MgCd₂Se₃ [P-3m1], (10-10) surface, 10.3 Å film | HSE | calculated band gap: 1.14 eV
Zr₃Al₂O [P4₁32], (001) surface, 3.7 Å film | DFT-LDA | calculated band gap: 0.00 eV
Ta₄CN [C2/m], (010) surface, 6.2 Å film | r²SCAN | calculated band gap: 0.00 eV
YRhAl₄Ge₂ [R-3m], (11-20) surface, 8.2 Å film | r²SCAN | calculated band gap: 0.00 eV
Cs2RbMnO4 [Imm2] | HISS | calculated band gap: 4.56 eV
Na3TaS4 [I-42m], (100) surface, 12.3 Å film | GGA-PBEsol | calculated band gap: 2.03 eV
Mo₂RuNi [I4/mmm], (100) surface, 3.8 Å film | HISS | calculated band gap: 0.00 eV
Pd₃S₂ [R32], (10-11) surface, 8.7 Å film | GGA-PBEsol | calculated band gap: 0.00 eV
Ag₅Cu [Amm2] | HISS | calculated band gap: 0.00 eV
Al₃Ga₃P₅As [P1] | SCAN+rVV10 | calculated band gap: 1.74 eV
Sc₄InSeS₂ [P2/m] | HSE | calculated band gap: 0.00 eV
MgPdAuZn, film, in (110) orientation,, about 13 Å thick, with Ag for the outermost Au | HSE | calculated band gap: 0.00 eV
Pt₃PdSe₈ [R-3m], free-standing 2D crystal, 2 layers | rVV10 | calculated band gap: 0.19 eV
MoAg3S4 [Fmm2] | HSE | calculated band gap: 0.00 eV
VSnS4 [P21/c], (001) surface, 12.4 Å film | r²SCAN | calculated band gap: 0.00 eV
PtCu₂, film, in (001) orientation,, about 11 Å thick, with Ag for the outermost Cu | HSEsol | calculated band gap: 0.00 eV